First-principles data

hexagonal WC(11-20) deposited on rhombohedral Fe$_{2}$O$_{3}$(01-12) / r²SCAN+rVV10 / shortest distance across the interface: 1.96 angstrom / interfacial dipole: 0.222 eV
P63/mmc Nb4AlC3(0001) on I-42d AgGaSe2(103), fit 2 / r²SCAN+rVV10 / shortest distance across the interface: 2.60 angstrom / interfacial dipole: -0.545 eV
α-Al(100) deposited on cubic Rb$_{2}$Se(111), fit 2 / r²SCAN+rVV10 / shortest distance across the interface: 3.66 angstrom / interfacial dipole: 1.28 eV
tetragonal TiAlN$_{2}$(001) [rock salt (100)] deposited on cation-ordered rock-salt Li$_{3}$NbO$_{4}$(100) / r²SCAN+rVV10 / shortest distance across the interface: 1.84 angstrom / interfacial dipole: 0.252 eV